Calculated properties

With MACE-MPA-0 (machine-learned potential), we obtain for BiAlRbH (P3m1) a volume of 29 Å³ per atom. Calculations on the (110) surface of Ag3Al7 (C2/m) (11.5 Å film) with r2SCAN meta-GGA yield a density of states within about 0.2 eV of the Fermi level of 0.352 states/eV per atom.